DFT results

r2SCAN+rVV10 predicts that a (11-20) slab of VMnKF6 [P312] (slab thickness = 8.2 Å) has a net magnetization of 0.78 Bohr magnetons per atom.
PBEsol gives a (100) slab of FeNb5 [Cmmm] (slab thickness = 9.1 Å) a net magnetization of 0.09 Bohr magnetons per atom.
PBEsol predicts that a (10-10) slab of TiTl2LiCl6 [P-3m1] (slab thickness = 5.9 Å) has a net magnetization of 0.10 Bohr magnetons per atom.
HSE06 gives the (101) surface of Co2TlSe2 [I4/mmm] (10.9 Å film) a net magnetization of 0.87 Bohr magnetons per atom.
LDA predicts that a (0001) film of Fe7Ni2 (about 7 Å thick ({111} on the underlying cubic axes), with Ru for the outermost Fe) has a net magnetization of 1.15 Bohr magnetons per atom.
PBEsol predicts that the (10-10) surface of Y6FeSn2 [P-62m] (20.9 Å film) has a net magnetization of 0.03 Bohr magnetons per atom.
LDA (VWN) gives ordered NpAs0.75P0.25 [Im-3m] a net magnetization of 1.91 Bohr magnetons per atom.
PBEsol gives a (010) film of Pd5Ag (about 12 Å thick, with Ni for the outermost Pd) a net magnetization of 0.38 Bohr magnetons per atom.
HISS gives BaMn2Ge2 [I4/mmm] a net magnetization of 1.59 Bohr magnetons per atom.
PBEsol gives the (110) surface of MnAlSi [I4mm] (6.4 Å film) a net magnetization of 0.44 Bohr magnetons per atom.
r²SCAN predicts that a (101) slab of Co3Ti2Sc [P4/mmm] (slab thickness = 11.3 Å) (remark: doubtful) has a net magnetization of 0.36 Bohr magnetons per atom.
r2SCAN+rVV10 predicts that a (110) slab of Ga2MnO4 [C2/m] (slab thickness = 8.6 Å) (remark: not the ground state) has a net magnetization of 0.71 Bohr magnetons per atom.
r²SCAN predicts that a (010) slab of Al2FeLiO6 [C2/m] (slab thickness = 16.8 Å) (remark: not the ground state) has a net magnetization of 0.30 Bohr magnetons per atom.
r2SCAN+D3(BJ) gives V3NbS12 [P1] a net magnetization of 0.17 Bohr magnetons per atom.
PBEsol predicts that a (100) slab of NpNaCO5 [Pmn21] (slab thickness = 12.2 Å) has a net magnetization of 0.25 Bohr magnetons per atom.
PBEsol+SOC predicts that a sheet of Cu2MoCl6 [R-3] (1 layer) has a net magnetization of 0.22 Bohr magnetons per atom.
r²SCAN predicts that a (100) slab of WMnAl2O8 [Cmmm] (slab thickness = 9.3 Å) has a net magnetization of 0.25 Bohr magnetons per atom.
r²SCAN predicts that Ir3Cr [Pm-3m] has a net magnetization of 0.35 Bohr magnetons per atom.
PBEsol predicts that ULaAs2 [P4/mmm] has a net magnetization of 0.62 Bohr magnetons per atom.
PBEsol gives a (110) slab of GaNiFeMn [F-43m] (slab thickness = 4.0 Å) a net magnetization of 1.60 Bohr magnetons per atom.
SOGGA gives a (110) slab of Ni4CoFe [Pmm2] (slab thickness = 4.0 Å) a net magnetization of 1.26 Bohr magnetons per atom.
r²SCAN predicts that a (001) slab of AgPd6Mn2 [C2/m] (slab thickness = 7.8 Å) (remark: not the ground state) has a net magnetization of 1.09 Bohr magnetons per atom.
HSE06 gives the (100) surface of NpPd2Ge2 [I4/mmm] (4.1 Å film) a net magnetization of 0.84 Bohr magnetons per atom.
r²SCAN predicts that a (100) slab of Sn3FeCa [I4mm] (slab thickness = 4.7 Å) has a net magnetization of 0.55 Bohr magnetons per atom.